First-principles data

Task: estimate the DD-PBE0 on HSE06 geometries result for the S-S pair (S(O)–S(O)) in wurtzite ZnO (charge +1, spin 1/2, about Cs symmetry, nucleus: Zn with 2 O at 1.89 Å and 2 S at 2.27 Å, 2.27 Å from the atom with the most spin) (remark: this charge is never the stable one; the isotropic part lacks core polarization).
Answer: ⁶⁷Zn isotropic hyperfine interaction A_iso -21.9 MHz and ⁶⁷Zn dipolar hyperfine coupling T (A∥ = a_iso + 2T) 3.57 MHz